compound & functional & mean CLTE (300 to 800 K) [×10⁻⁶ K⁻¹] \\
\hline
zircon-type holmium orthovanadate & PET-OMat corrected by r2SCAN & 6.3 \\